[phonons at Γ and the response to a field (r2SCAN)] Mg5ZnO6 [C2/m, #12]: static permittivity, as AMSET was given it = 11.4, polar phonon's effective energy = 82 meV
[phonons at Γ and the response to a field (r2SCAN+rVV10)] Ba3CeS7 [Imm2, #44]: static permittivity, as AMSET was given it = 13.5, polar phonon's effective energy = 29 meV
[phonons at Γ and the response to a field (r2SCAN)] sodium gallate (NaGaO2) [Pna21, #33]: static permittivity, as AMSET was given it = 6.2, polar phonon's effective energy = 65 meV
[phonons at Γ and the response to a field (r2SCAN+rVV10)] Mg2CdSeS2 [Cmc21]: static permittivity, as AMSET was given it = 7.3, polar phonon's effective energy = 39 meV
[phonons at Γ and the response to a field (r2SCAN+rVV10)] InSe2 [C2/m, #12]: static permittivity, as AMSET was given it = 14.2, polar phonon's effective energy = 23 meV
[phonons at Γ and the response to a field (r2SCAN+rVV10)] Cd4BeSe5 [I-4]: static permittivity, as AMSET was given it = 9.8, polar phonon's effective energy = 26 meV
[phonons at Γ and the response to a field (r2SCAN+rVV10)] AgZn2GaS4 [I-42m, #121]: static permittivity, as AMSET was given it = 8.7, polar phonon's effective energy = 40 meV
[phonons at Γ and the response to a field (r2SCAN)] BiMgO3 [R3, #146]: static permittivity, as AMSET was given it = 20.9, polar phonon's effective energy = 58 meV
[phonons at Γ and the response to a field (r2SCAN)] Ag2SnCl6 [Pnnm, #58], temperature: 900, bands: hse06, carriers: holes, doping: 19: static permittivity, as AMSET was given it = 7.8, polar phonon's effective energy = 15 meV
[phonons at Γ and the response to a field (r2SCAN+rVV10)] wurtzite zinc sulfide: static permittivity, as AMSET was given it = 8.3, polar phonon's effective energy = 43 meV
[phonons at Γ and the response to a field (r2SCAN)] Mg2ZnO3 [P-3m1, #164]: static permittivity, as AMSET was given it = 13.5, polar phonon's effective energy = 76 meV
[phonons at Γ and the response to a field (r2SCAN+rVV10)] Cs2Cd2S3 [C2/m, #12]: static permittivity, as AMSET was given it = 10.5, polar phonon's effective energy = 22 meV
[phonons at Γ and the response to a field (r2SCAN)] Y6TeO12 [R-3, #148]: static permittivity, as AMSET was given it = 14.0, polar phonon's effective energy = 67 meV
[phonons at Γ and the response to a field (r2SCAN+rVV10)] BaMg2Sb2 [P-3m1, #164]: static permittivity, as AMSET was given it = 14.3, polar phonon's effective energy = 21 meV
[phonons at Γ and the response to a field (r2SCAN+rVV10)] ordered GaSb0.25As0.75 [P-43m, #215]: static permittivity, as AMSET was given it = 14.8, polar phonon's effective energy = 34 meV
[phonons at Γ and the response to a field (r2SCAN+rVV10)] BiScS3 [Pnma, #62], temperature: 600, bands: hse06, carriers: holes, doping: 19: static permittivity, as AMSET was given it = 25.9, polar phonon's effective energy = 30 meV
[phonons at Γ and the response to a field (r2SCAN+rVV10)] lead metastannate (PbSnO3) [R-3, #148]: static permittivity, as AMSET was given it = 11.4, polar phonon's effective energy = 53 meV
[phonons at Γ and the response to a field (r2SCAN)] K2ZnTe2 [Ibam, #72]: static permittivity, as AMSET was given it = 8.3, polar phonon's effective energy = 19 meV
[phonons at Γ and the response to a field (r2SCAN+rVV10)] PbS2 [P-3m1]: static permittivity, as AMSET was given it = 25.2, polar phonon's effective energy = 30 meV
[phonons at Γ and the response to a field (r2SCAN+rVV10)] Mg2ZnTe3 [Cc, #9]: static permittivity, as AMSET was given it = 8.2, polar phonon's effective energy = 31 meV
[phonons at Γ and the response to a field (r2SCAN+U)] CaCu2O4 [I41/a]: static permittivity, as AMSET was given it = 11.4, polar phonon's effective energy = 48 meV
[phonons at Γ and the response to a field (r2SCAN)] Cu2InBSe4 [I-4, #82]: static permittivity, as AMSET was given it = 11.8, polar phonon's effective energy = 25 meV
[phonons at Γ and the response to a field (r2SCAN+rVV10)] MgCd2S3 [Cmc21, #36]: static permittivity, as AMSET was given it = 7.8, polar phonon's effective energy = 39 meV
[phonons at Γ and the response to a field (r2SCAN+U)] Cu2Zn3Sb4O16 [P1, #1]: static permittivity, as AMSET was given it = 13.5, polar phonon's effective energy = 42 meV